r2SCAN with HSE06 band edges run on trigonal lithium niobate, bismuth replacing niobium (BiNb) (remark: such peaks were too low in GaN) finished: emission peak if radiative (hole capture at charge -2) = 1.93 eV
r2SCAN with HSE06 band edges run on ordered Ga0.75Al0.25P (space group P-43m), fluorine replacing phosphorus (FP), atomically ordered alloy (remark: such peaks were too low in GaN) finished: emission peak if radiative (electron capture at charge +2) = 0.94 eV
r2SCAN+rVV10 with HSE06 band edges run on GaAlSb2 (space group P-4m2), Ti on Al's site, an ordered alloy (remark: such peaks were too low in GaN; this method missed its lab check on levels) finished: emission peak if radiative (electron capture at charge +1) = 0.72 eV
r2SCAN+rVV10 with HSE06 band edges run on 1T-hafnium disulfide, copper replacing hafnium (CuHf) (remark: a lower state may be missing; such peaks were too low in GaN; this method missed its lab check on levels) finished: emission peak if radiative (hole capture at charge -2) = 0.42 eV
r2SCAN with HSE06 band edges run on α-quartz germanium dioxide, manganese replacing germanium (MnGe) (remark: such peaks were too low in GaN; this method missed its lab check on levels) finished: emission peak if radiative (electron capture at charge +1) = 1.86 eV
r2SCAN with HSE06 band edges run on ordered Ga0.125Al0.875N (space group Cm), niobium replacing aluminum (NbAl), chemically ordered alloy, 4b site, 4 N neighbors, mean bond length 1.89 Å (remark: such peaks were too low in GaN) finished: emission peak if radiative (hole capture at charge +1) = 2.08 eV
r2SCAN+rVV10 with HSE06 band edges run on ordered Mg0.5Zn0.5Se (space group P-4m2), gold in an interstitial position (Au_i), atomically ordered alloy (remark: a lower state may be missing; such peaks were too low in GaN) finished: emission peak if radiative (hole capture at charge -1) = 1.81 eV
r2SCAN+rVV10 with HSE06 band edges run on zinc-blende GaSb (space group F-43m), Rh on Ga's site (remark: an unsure finite-size correction; a lower state may be missing; such peaks were too low in GaN) finished: emission peak if radiative (hole capture at charge -1) = 0.47 eV